Calculated properties

Calculations on the gas-phase reaction PH2(tBu) → PH2 + tBu with PBE0-D3(BJ) yield a bond dissociation enthalpy at 298 K of 259.8 kJ/mol and a reaction entropy at 298 K and 1 bar of 184 J/(mol K).
Calculations on an ordered monolayer of the thiol C11H22S (R-SH → RS* + H*, R = undec-10-enyl, H* on a surface anion) on (001) face of bare monoclinic WO₃ with rev-vdW-DF2 (remark: this kind of calculation missed its lab check; at one density or more, protons moved, so the layer isn't quite the equation's product) yield a packing density with the lowest energy per molecule (out of 1.84 and 3.69) of 3.69 molecules/nm².
With LAK on r2SCAN geometries, we obtain for an O atom (bonded to 1 In and 3 Zn at 1.99 to 2.16 Å) in amorphous In-Ga-Zn oxide (In:Ga:Zn = 2:1:3) (defect-free, quenched sample 1) (remark: such values missed their lab check; a learned potential made the glass) a quadrupole coupling C_Q of ¹⁷O of -2.58 MHz.
With r2SCAN ΔSCF on r2SCAN+rVV10 geometries, we obtain for a C atom (in C10H28N5Ta; bonded to N, and to 3 Ir of the surface) of reacted Ta(NMe2)5 (split into C10H28N5Ta (on Ir and O) and 2 × H (on Ir)) on p(2×2)-O/Ir(111) (0.25 ML, fcc hollow) (coverage 0.98 per nm²) (remark: not checked against measurements; other products may be lower) a core-level C 1s binding-energy shift (relative to C bonded to 3 H and N in gaseous Ta(NMe2)5, after adding the adsorbate-free surface's work function) of -0.23 eV, an initial-state part of the C 1s shift (relative to C bonded to 3 H and N in gaseous Ta(NMe2)5, after adding the adsorbate-free surface's work function) of 3.55 eV and a final-state (screening) part of the C 1s shift (relative to C bonded to 3 H and N in gaseous Ta(NMe2)5, after adding the adsorbate-free surface's work function) of -3.78 eV.
Calculations on Si_ad on Si-terminated LaSi₂(101) (ThSi₂ type) (ideal cut) with DFT (r2SCAN) (remark: not checked against measurements; its lowest form is Si vacancy plus 2 × Si adatom; a lower path may exist; another, rearranged cut of this plane is lower; this ideal face wouldn't be stable in equilibrium) yield a Vineyard attempt frequency (across [010]) of 15 THz and a magnitude of the saddle's imaginary frequency (across [010]) of 3.6 THz.
Calculations on S replacing N at a screw-type threading dislocation with a c-type Burgers vector in GaN (gallium nitride) (space group P6₃mc, hexagonal) (Burgers vector [0001], line along [0001], lowest core structure found, one defect per 10.4 Å of line) with DFT (r2SCAN) (remark: this method missed its lab check in Si) yield a binding energy to the dislocation (positive if they attract, Fermi level 1.02 eV above the valence band) of 1.81 eV and a binding energy to the dislocation (positive if they attract, Fermi level 2.25 eV above the valence band) of 1.90 eV.
With r2SCAN ΔSCF, we obtain for the mean line of the regular N atoms inside the electrode in a stack of TiN(001)/a-HfO₂/a-SiO₂/TiN(001) with 1.7 nm⁻² of excess O (remark: one small model of the interface) a core-level N 1s binding energy (from the Fermi level, calibrated to one measured line) of 397.18 eV.
With PBEsol + non-self-consistent spin-orbit coupling on rescaled r2SCAN geometries, we obtain for a freestanding 4.01-nm-thick (110)-oriented thin film of Mo (molybdenum) (space group Im3̄m, cubic) (18 atomic layers, 300 K, current along [001]) (remark: not checked against measurements) a ballistic conductance per width (Fermi level shifted by -0.2 eV) of 63.1 G₀/nm, a ballistic conductance per width (Fermi level shifted by -0.1 eV) of 63.4 G₀/nm, a ballistic conductance per width (Fermi level shifted by +0.1 eV) of 69.3 G₀/nm and a ballistic conductance per width (Fermi level shifted by +0.2 eV) of 75.2 G₀/nm.
Calculations on gaseous Hf(OSiH2OSiH2OSiH2I)I3 with ωB97X-D3(BJ) yield a dipole moment of 4.52 D.
With transition-state theory on optB88-vdW//r2SCAN+rVV10, we obtain for the reaction Hf(OtBu)4 → C16H35HfO4* + H* (by C-H scission; Hf(OtBu)4 = tetrakis(tert-butoxo)hafnium) at a full inhibitor layer of 3-hexyne (bound by hexyne → C6H9* + ½ H2; 3.4 per nm²), less one molecule per cell, on W(110) (clean surface) (1.48 nm² cell, gas at 10 Pa) (remark: not checked against measurements; an unconfirmed saddle; with estimated vibrations) a log10 of the reverse rate constant in s⁻¹ (250 °C) of 3.7 and a log10 of the reaction probability per collision (250 °C) of -9.2.
Calculations on an F atom (bonded to C; one of 2 alike) of gaseous difluorocarbene (CF2) (isolated molecule) with r2SCAN ΔSCF on r2SCAN+rVV10 geometries yield a core-level F 1s binding energy (from the vacuum level, calibrated to one measured line) of 695.49 eV, a core-level F 1s binding-energy shift (relative to F bonded to H in gaseous HF) of 1.18 eV, an initial-state part of the F 1s shift (relative to F bonded to H in gaseous HF) of 2.42 eV and a final-state (screening) part of the F 1s shift (relative to F bonded to H in gaseous HF) of -1.24 eV.
With scalar-relativistic r2SCAN, we obtain for an isolated system of one neutral technetium atom and one neutral mercury atom (lowest electronic state found, positive if the Hg end is positive) a dipole moment (0.9 Å apart) of -0.19 D, a dipole moment (1 Å apart) of -0.12 D, a dipole moment (1.1 Å apart) of -0.34 D, a dipole moment (1.2 Å apart) of -0.77 D, a dipole moment (1.3 Å apart) of -0.87 D and a dipole moment (1.4 Å apart) of -0.35 D.